InGaZnO4 in a low-density amorphous state at 4.75 g/cm³, O atom (bonded to 1 In and 2 Zn; 2.23 Å from the defect) at an O vacancy holding one H (charge -1; as H on metal; the missing O was bonded to 1 Ga and 3 Zn; nearest metals Ga at 1.7 Å, Zn at 1.8 Å, Zn at 2.1 Å, Ga at 3.7 Å and In at 3.7 Å)
functional: LAK on r2SCAN geometries
remark: such values missed their lab check; a learned potential made the glass; it may ionize in a larger cell; metals trap two of the electrons, and in HSE06 such forms are almost never as stable as charge +1
¹⁷O quadrupole coupling C_Q (eQV_zz/h): -2.88 MHz